DFT results

formula & space group & system & method & mean initial-state estimate of the O 1s binding energy [eV] & range of the initial-state estimates of O 1s over the sites [eV] \\
\hline
chrysoberyl (beryllium aluminum oxide) & - & element: O & r2SCAN, initial state alone & 525.93 & 0.31 \\
B-niobia & C2/c & element: O & r2SCAN, initial state alone & 526.68 & 0.12 \\
RbSc3Ta2Te2O16 & P2/c & element: O & r2SCAN, initial state alone & 527.34 & 1.92 \\